Simulation summary

We ran vdW-DF3-opt2 on P₂Se₃ (P3̄m1) and found that its enthalpy of formation is 0.03 eV per atom.

We ran MACE-MPA-0 (machine-learned potential) on MnAg₂ (Pnma) and found that its V/N is 17.1 A^3/atom.